DFT results

We ran DFT (r2SCAN) on Zn$_{2}$Zr$_{3}$Mg (space group P4/mmm) and found that its shear modulus G is 43.1 GPa, its Young's modulus is 112 GPa, its ν is 0.30, its density ρ is 6.09 g/cm3, its inverse volume compressibility is 95.2 GPa and its universal anisotropy is 2.1.
We ran DFT (r2SCAN) on Cu8Ge2Si (space group Immm) and found that its Ge-site V$_{zz}$ is 5.54 ×10²¹ V/m², its η$_{Q}$(Ge) is 0.56, its unsigned quadrupole coupling constant (QCC) of Ge is 26.3 MHz, its highest zero-field quadrupole resonance frequency of the Ge nuclei is 4.27 MHz, its Si-site V$_{zz}$ is -3.36 ×10²¹ V/m² and its η$_{Q}$(Si) is 0.20.
When Sn$_{3}$Pd$_{4}$Ba$_{2}$Sb (space group P-4m2) is calculated with DFT (r2SCAN), the formation enthalpy is -0.8 eV/atom.
When Al$_{5}$NiFe$_{4}$ (space group Pmmm) is calculated with DFT (r2SCAN), the bulk modulus B is 118 GPa.